Simulation summary

GaP (R-3m), at 4 GPa by LDA -> lowest optical phonon at the zone centre (negative if imaginary) 68.02 cm⁻¹
Ga6ZrHf (I4mm) by PET-OMat-S (machine-learned potential) -> lowest optical phonon at the zone centre (negative if imaginary) 66.44 cm⁻¹
CuKO (F-43m) by PBE -> lowest optical phonon at the zone centre (negative if imaginary) -111.6 cm⁻¹
Al2GaB2N5 (Cm), uniaxial [001] strain of +1% by LDA -> electron effective mass 0.41 m_e